{"compound": "Cd2Al2Se3Te2", "space_group": "P-3m1", "method": "rev-vdW-DF2", "wavenumber of the lowest-lying optical phonon at the Brillouin zone centre (negative if imaginary) [cm^-1]": 28.54}
{"compound": "Pd2NiGe4", "space_group": "R-3m, no. 166", "method": "SevenNet-l3i5 (machine-learned potential)", "wavenumber of the lowest-lying optical phonon at the Brillouin zone centre (negative if imaginary) [cm^-1]": 49.78}
{"compound": "AuCuIn2O2Se2", "space_group": "P-4m2, no. 115", "method": "MACE-MPA-0 (machine-learned potential)", "wavenumber of the lowest-lying optical phonon at the Brillouin zone centre (negative if imaginary) [cm^-1]": -72.31}
{"compound": "Hg2SiSe4", "space_group": "I-42m, no. 121", "method": "SG4", "wavenumber of the lowest-lying optical phonon at the Brillouin zone centre (negative if imaginary) [cm^-1]": 32.44}
{"compound": "CdSrSc4O8", "space_group": "P-31m, no. 162", "method": "MACE-MPA-0 (machine-learned potential)", "wavenumber of the lowest-lying optical phonon at the Brillouin zone centre (negative if imaginary) [cm^-1]": -115.1}
{"compound": "VGaO2", "space_group": "R-3m, no. 166", "method": "MACE-MPA-0 (machine-learned potential)", "remark": "doubtful: it relaxed to a cell whose proportions differ from the given one's by over 8%", "wavenumber of the lowest-lying optical phonon at the Brillouin zone centre (negative if imaginary) [cm^-1]": 41.86}
{"compound": "RuPd3Ni2Si3", "space_group": "Amm2, no. 38", "method": "DFT-HSE06", "wavenumber of the lowest-lying optical phonon at the Brillouin zone centre (negative if imaginary) [cm^-1]": 91.29}
{"compound": "Sr2TiNbO6", "space_group": "I4/m", "method": "MACE-MPA-0 (machine-learned potential)", "wavenumber of the lowest-lying optical phonon at the Brillouin zone centre (negative if imaginary) [cm^-1]": -28.59}
{"compound": "Hf2Ir2Co2SnAl", "space_group": "P-4m2, no. 115", "method": "PET-OMat-S (machine-learned potential)", "wavenumber of the lowest-lying optical phonon at the Brillouin zone centre (negative if imaginary) [cm^-1]": 90.18}
{"compound": "Cd4ZnSeTe4", "space_group": "Cm, no. 8", "method": "PET-MAD-S 1.6 (machine-learned potential)", "wavenumber of the lowest-lying optical phonon at the Brillouin zone centre (negative if imaginary) [cm^-1]": 30.67}
{"compound": "LuCuBi2", "space_group": "P4/nmm, no. 129", "method": "DFT-PBEsol", "wavenumber of the lowest-lying optical phonon at the Brillouin zone centre (negative if imaginary) [cm^-1]": 16.89}
{"compound": "Mn2CSb", "space_group": "P6_3/mmc, no. 194", "method": "DFT-PBEsol", "wavenumber of the lowest-lying optical phonon at the Brillouin zone centre (negative if imaginary) [cm^-1]": 28.32}
{"compound": "BaCaP", "space_group": "P4/nmm", "method": "PET-MAD-S 1.6 (machine-learned potential)", "wavenumber of the lowest-lying optical phonon at the Brillouin zone centre (negative if imaginary) [cm^-1]": 65.59}
{"compound": "Pd2PtNi3", "space_group": "R-3m", "method": "MACE-MPA-0 (machine-learned potential)", "wavenumber of the lowest-lying optical phonon at the Brillouin zone centre (negative if imaginary) [cm^-1]": 75.87}
{"compound": "Bi8Te3", "space_group": "R-3m, no. 166", "method": "GFN1-xTB (tight binding)", "wavenumber of the lowest-lying optical phonon at the Brillouin zone centre (negative if imaginary) [cm^-1]": 28.04}
{"compound": "uranium borocarbide", "space_group": "Cmcm, no. 63", "system": "+1.6% (001) biaxial strain", "method": "DFT-PBEsol", "wavenumber of the lowest-lying optical phonon at the Brillouin zone centre (negative if imaginary) [cm^-1]": 125.8}
{"compound": "PdAgB2F8", "space_group": "P-3m1", "method": "SevenNet-l3i5 (machine-learned potential)", "wavenumber of the lowest-lying optical phonon at the Brillouin zone centre (negative if imaginary) [cm^-1]": -54.16}
{"compound": "Hf5Ga4", "space_group": "P63/mcm", "method": "MACE-MPA-0 (machine-learned potential)", "wavenumber of the lowest-lying optical phonon at the Brillouin zone centre (negative if imaginary) [cm^-1]": 49.64}
{"compound": "Sr2Mg2SiGe", "space_group": "P2_1/m, no. 11", "method": "PET-OMAD-S (machine-learned potential)", "wavenumber of the lowest-lying optical phonon at the Brillouin zone centre (negative if imaginary) [cm^-1]": 77.70}
{"compound": "Hf6NiAs2", "space_group": "P-62m, no. 189", "method": "SevenNet-l3i5 (machine-learned potential)", "wavenumber of the lowest-lying optical phonon at the Brillouin zone centre (negative if imaginary) [cm^-1]": 63.76}
{"compound": "Nb7Ti", "space_group": "I4/mmm", "method": "DFT-HSE06", "wavenumber of the lowest-lying optical phonon at the Brillouin zone centre (negative if imaginary) [cm^-1]": 102.7}
{"compound": "C4H5BrN2O", "space_group": "P-1, no. 2", "system": "pressure: 3 GPa", "method": "PET-OMat-S+D3(BJ) (machine-learned potential)", "wavenumber of the lowest-lying optical phonon at the Brillouin zone centre (negative if imaginary) [cm^-1]": 73.80}
{"compound": "Rb3ClBr2", "space_group": "P-3m1, no. 164", "method": "DFT-PBEsol", "wavenumber of the lowest-lying optical phonon at the Brillouin zone centre (negative if imaginary) [cm^-1]": 47.17, "orientationally averaged electronic relative permittivity εr,∞": 2.529, "directionally averaged long-wavelength refractive index": 1.590, "Δn (ne − no)": -0.001}
{"compound": "Ba2Os3O8", "space_group": "C2/m, no. 12", "method": "PET-OMat-S (machine-learned potential)", "wavenumber of the lowest-lying optical phonon at the Brillouin zone centre (negative if imaginary) [cm^-1]": 88.59}
{"compound": "ordered Hf0.75Zr0.25O2", "space_group": "I-42m, no. 121", "system": "-2% (001) biaxial strain", "method": "DFT-r2SCAN", "wavenumber of the lowest-lying optical phonon at the Brillouin zone centre (negative if imaginary) [cm^-1]": 64.88, "orientationally averaged electronic relative permittivity εr,∞": 4.807, "directionally averaged long-wavelength refractive index": 2.192, "Δn (ne − no)": -0.074}
{"compound": "Bi2TeO6", "space_group": "Aea2, no. 41", "method": "PET-OMat-S (machine-learned potential)", "wavenumber of the lowest-lying optical phonon at the Brillouin zone centre (negative if imaginary) [cm^-1]": -47.20}
{"compound": "C12H4Br4O2", "space_group": "P2_1/c, no. 14", "method": "r2SCAN+D3(BJ)", "wavenumber of the lowest-lying optical phonon at the Brillouin zone centre (negative if imaginary) [cm^-1]": 32.26}
{"compound": "Cu4Al3", "space_group": "R3, no. 146", "method": "EAM (force field)", "wavenumber of the lowest-lying optical phonon at the Brillouin zone centre (negative if imaginary) [cm^-1]": 133.9}
{"compound": "ordered Ta0.625Nb0.375", "space_group": "Im-3m, no. 229", "method": "PET-OMat-S (machine-learned potential)", "wavenumber of the lowest-lying optical phonon at the Brillouin zone centre (negative if imaginary) [cm^-1]": 89.15}
{"compound": "Co4Pd5In", "space_group": "P4/mmm", "method": "MACE-MPA-0 (machine-learned potential)", "wavenumber of the lowest-lying optical phonon at the Brillouin zone centre (negative if imaginary) [cm^-1]": 49.66}
{"compound": "CoAuCu2In8", "space_group": "I4/mmm, no. 139", "method": "DFT-PBEsol", "wavenumber of the lowest-lying optical phonon at the Brillouin zone centre (negative if imaginary) [cm^-1]": 65.26}
{"compound": "InMgSb", "space_group": "R3m, no. 160", "method": "PET-OMAD-S (machine-learned potential)", "wavenumber of the lowest-lying optical phonon at the Brillouin zone centre (negative if imaginary) [cm^-1]": 54.66}